Sr3Pt2Sb2HI (#160) | r2SCAN+rVV10 | shear modulus: 26 GPa | Young's modulus: 66 GPa